Simulation summary

ωB97M-V/SMD//B3LYP-D4 predicts that the bond-cleaving attack of HF, accompanied by H₃PO₄, on the Si–N bond of the Si3N4 cluster model Si(NH₂)₃-N(SiH₃)₂ in water (3 further explicit waters, etchant at 1 mol/L, its parts already together, associative path) (remark: this method missed its lab check) has a TS4 Gibbs energy ΔG referenced to the separate reactants at 25 °C (Si–F bond rupture) of -41.5 kJ/mol, a Gibbs free energy of the fourth intermediate (adduct) relative to the separated reactants at 25 °C of -45.2 kJ/mol, a G(fifth intermediate, adduct) − G(separated reactants) at 25 °C of -64.2 kJ/mol, a Gibbs free energy change ΔG from the free reactants to the 6th intermediate (adduct) at 25 °C of -110.5 kJ/mol, a Gibbs free energy of the Si–O-cleavage TS7 relative to the free reactants at 25 °C of -41.2 kJ/mol and a relative Gibbs energy of adduct IM7 at 25 °C (separated reactants = 0) of -58.0 kJ/mol.
hybrid DFT (HSE06) gives interstitial He in zinc-blende AlAs (space group F-43m) (in the lowest form on its migration path) (remark: not checked against measurements) an isotropic elastic dipole in charge state 0 (positive for lattice expansion) of 1.8 eV.
RPBE on rescaled r2SCAN geometries predicts that a freestanding 1.75-nm-thick (001)-oriented thin film of TiSi (space group Pnma) (28 atomic layers, both faces Si/Ti-terminated and cut 1.13 Å above the next Si/Ti layer, 300 K, current along [010]) (remark: not checked against measurements) has a conductance per unit width in the ballistic limit (Fermi energy shifted by -0.2 eV) of 8.60 G₀/nm, a conductance per unit width in the ballistic limit (Fermi energy shifted by -0.1 eV) of 7.51 G₀/nm, a conductance per unit width in the ballistic limit (Fermi energy shifted by +0.1 eV) of 5.89 G₀/nm and a conductance per unit width in the ballistic limit (Fermi energy shifted by +0.2 eV) of 6.15 G₀/nm.
DD-PBE0 on HSE06 geometries predicts that the S_N–Zr_Al pair in wurtzite AlN (charge -1, spin 1/2, about C1 symmetry, nucleus: Al with 3 N at 1.85 to 1.87 Å and 1 S at 2.18 Å, 3.76 Å from the atom with the most spin) (remark: the ground state is unsure; the isotropic part lacks core polarization) has an isotropic hyperfine parameter a for ²⁷Al of 34.0 MHz and a ²⁷Al dipolar hyperfine coupling b (A_∥ = a_iso + 2b) of 2.46 MHz.